DFT results

When a neutral missing Ni atom (site 2 of 2) in calcium nickel ruthenium oxide CaNi2RuO6 (space group R3, no. 146) (40 atoms/cell) is calculated with r²SCAN+rVV10, the DOS within ~0.4 eV of E_F is 0.160 states/eV per atom, the spin polarization near the Fermi level is 52.21 %, the total magnetic moment per cell is 20 Bohr magnetons and the largest local spin magnetic moment μ_spin is 1.658 Bohr magnetons.

When Cu2CdSiSe4 (space group Aem2) is calculated with r2SCAN, the DOS within ~0.4 eV of E_F is 0.249 states/eV per atom.

We ran r²SCAN+SOC on LaCu2Sb2 (space group Cmme) and found that its DOS within ~0.4 eV of E_F is 0.270 states/eV per atom.

When substitutional B on the C site in lanthanum cobalt copper carbide LaCo3CuC (space group P6/mmm, no. 191) (1/6 substitution) is calculated with r2SCAN, the DOS within ~0.4 eV of E_F is 0.772 states/eV per atom.